First-principles data

MS1 gives BiRuCeO (P4/nmm, #129) a magnetic moment of 0.26 μ_B/atom.